Simulation summary

Cu$_3$O$_2$(PO$_4$) in Cmc2$_1$, orthorhombic by r2SCAN → electric field gradient (EFG) V$_{zz}$ at phosphorus nuclei -1.41 ×10²¹ V/m², η$_Q$(P) 0.33
Ga-Al compound Ga$_{17}$Al$_{12}$ in I$\bar{4}$3m, cubic by r2SCAN → electric field gradient (EFG) V$_{zz}$ at aluminum nuclei -0.76 ×10²¹ V/m², η$_Q$(Al) 0.44, Al NQCC (absolute value) 2.69 MHz, highest ν$_{NQR}$(Al) 0.780 MHz
scheelite-type BaWO4 in I41/a by r2SCAN → electric field gradient (EFG) V$_{zz}$ at barium nuclei -5.82 ×10²¹ V/m², η$_Q$(Ba) 0.00, Ba NQCC (absolute value) 33.2 MHz, highest ν$_{NQR}$(Ba) 16.6 MHz, electric field gradient (EFG) V$_{zz}$ at tungsten nuclei 9.21 ×10²¹ V/m², η$_Q$(W) 0.00
KFeBP₂O₈(OH) in #14 by r2SCAN+U → electric field gradient (EFG) V$_{zz}$ at hydrogen nuclei 4.28 ×10²¹ V/m², η$_Q$(H) 0.07, H NQCC (absolute value) 0.296 MHz, highest ν$_{NQR}$(H) 0.227 MHz, electric field gradient (EFG) V$_{zz}$ at boron nuclei -0.22 ×10²¹ V/m², η$_Q$(B) 0.68